When a bismuth-on-sulfur substitution (BiS) (site 2 of 3) in hexagonal La3CuSiS7 (P6_3) (site fraction 1/14) is calculated with r2SCAN, the total magnetic moment per cell is 1 μ_B and the maximum spin magnetic moment on a single atom is 0.226 μ_B.
When a bismuth-on-zinc substitution (BiZn) in monoclinic KLiZnO2 (C2/m) (site fraction 1/6) is calculated with PBEsol, the total magnetic moment per cell is 1 μ_B and the maximum spin magnetic moment on a single atom is 0.146 μ_B.
We ran PBEsol on Nb substituting for Ti in anatase TiO2 (I41/amd) (under -1% of biaxial strain in the (001) plane, 10% Nb) (remark: doubtful) and found that its total magnetic moment per cell is 0.106 μ_B and its maximum spin magnetic moment on a single atom is 0.012 μ_B.
We ran PBEsol on a zinc-on-gold substitution (ZnAu) in orthorhombic RbKAuAs (Ama2) (site fraction 1/8) (remark: doubtful) and found that its total magnetic moment per cell is 0.250 μ_B and its maximum spin magnetic moment on a single atom is 0.011 μ_B.
When a neutral Co interstitial in SrCoAsO6 (P312) (27-atom cell) is calculated with PBEsol, the total magnetic moment per cell is 3 μ_B and the maximum spin magnetic moment on a single atom is 0.651 μ_B.
When N substituting for O in SrRuOsO6 (P312) (16.7% N) is calculated with HSE12s (remark: doubtful), the total magnetic moment per cell is 1 μ_B and the maximum spin magnetic moment on a single atom is 1.679 μ_B.
When a titanium-on-mercury substitution (TiHg) in zincblende mercury sulfide (site fraction 1/27) is calculated with optPBE-vdW (remark: doubtful: the moment doesn't fit the electron count, so bands are partly filled on this k-mesh), the total magnetic moment per cell is 0.666 μ_B and the maximum spin magnetic moment on a single atom is 0.442 μ_B.
We ran r²SCAN+D3(BJ)-ATM on a neutral interstitial hydrogen atom (H_i) in trigonal BaV2F6 (P-31m) (27 atoms per supercell) (remark: not the ground state) and found that its total magnetic moment per cell is 17 μ_B and its maximum spin magnetic moment on a single atom is 2.328 μ_B.
We ran r²SCAN+rVV10 on a barium-on-lanthanum substitution (BaLa) in monoclinic LaPbO2Cl (P2_1/m) (site fraction 1/6) and found that its total magnetic moment per cell is 1 μ_B and its maximum spin magnetic moment on a single atom is 0.227 μ_B.
We ran rev-vdW-DF2 on a neutral sulfur-site vacancy (VS) (site 1 of 8) in trigonal Ti2SnPtS8 (P3m1) (36 atoms per supercell) (remark: doubtful: the moment doesn't fit the electron count, so bands are partly filled on this k-mesh) and found that its total magnetic moment per cell is 1.853 μ_B and its maximum spin magnetic moment on a single atom is 0.478 μ_B.
When a chromium-on-magnesium substitution (CrMg) in geikielite (magnesium titanate) (site fraction 1/14) is calculated with r²SCAN+rVV10, the total magnetic moment per cell is 4 μ_B and the maximum spin magnetic moment on a single atom is 2.796 μ_B.
We ran r2SCAN on a chromium-on-manganese substitution (Cr_Mn) in trigonal V3MnGa2C2 (P3m1) (site fraction 1/4) (remark: doubtful) and found that its total magnetic moment per cell is 11.69 μ_B.